Simulation summary

monoclinic O$_6$OsPb$_2$ (P2$_1$/c, #14) by r²SCAN => permittivity at 633 nm (ε1) 0.38, permittivity at 633 nm (ε2) 6.3
orthorhombic RhSbTb (Pnma, #62) by r²SCAN => permittivity at 633 nm (ε1) 5.5, permittivity at 633 nm (ε2) 12
orthorhombic Ag$_6$SnTe$_4$ (Fmm2, #42) by r²SCAN+rVV10 => permittivity at 633 nm (ε1) 14, permittivity at 633 nm (ε2) 18
ZnIn2Sn (P4/mmm) by r²SCAN => permittivity at 633 nm (ε1) -42, permittivity at 633 nm (ε2) 24
orthorhombic AuNi$_2$Sc$_6$ (Immm, #71) by r²SCAN => permittivity at 633 nm (ε1) -3.5, permittivity at 633 nm (ε2) 17
rhombohedral Ti$_2$V$_2$W$_3$ (R$\bar{3}$m, #166) by r²SCAN => permittivity at 633 nm (ε1) 0.05, permittivity at 633 nm (ε2) 20
tetragonal CaPd$_4$Sb$_3$Sr$_2$ (P$\bar{4}$m2, #115) by r²SCAN => permittivity at 633 nm (ε1) 0.19, permittivity at 633 nm (ε2) 11
cubic AgAuY$_2$ (Fm$\bar{3}$m, #225) by r²SCAN => permittivity at 633 nm (ε1) -3.6, permittivity at 633 nm (ε2) 5.7
Ca2RhPd3Sn4 (P-4m2) by r²SCAN => permittivity at 633 nm (ε1) -11, permittivity at 633 nm (ε2) 13
rhombohedral Ag$_6$InMg$_8$ (R$\bar{3}$, #148) by r²SCAN => permittivity at 633 nm (ε1) -11, permittivity at 633 nm (ε2) 12
Y6AuZn2 (Immm) by r²SCAN => permittivity at 633 nm (ε1) -6.2, permittivity at 633 nm (ε2) 16
Ca3AuSn2 (P4/mmm) by r²SCAN => permittivity at 633 nm (ε1) -7.8, permittivity at 633 nm (ε2) 11
trigonal AlCuPdZr (P$\bar{3}$m1, #164) by r²SCAN => permittivity at 633 nm (ε1) 6.5, permittivity at 633 nm (ε2) 19
monoclinic Ba$_3$Pd$_4$Zn$_2$ (C2/m, #12) by r²SCAN => permittivity at 633 nm (ε1) -1.5, permittivity at 633 nm (ε2) 9.9
rhombohedral Mg$_2$Pd$_3$Si (R$\bar{3}$m, #166) by r²SCAN => permittivity at 633 nm (ε1) -12, permittivity at 633 nm (ε2) 17
rhombohedral BaCuGaIr (R3m, #160) by r²SCAN => permittivity at 633 nm (ε1) -3.2, permittivity at 633 nm (ε2) 13